Simulation summary

compound	symmetry	functional	cell volume per atom [Å³ per atom]
Ga2Ni3Ge	P63/mmc	r2SCAN meta-GGA	13.8
HgThMoSe6	P1	r2SCAN+rVV10	27.4
ScFeZn2O5	Pmc21	r2SCAN+U	11.6
Ru8VTi3Ge4	Pm-3m	r2SCAN meta-GGA	13.7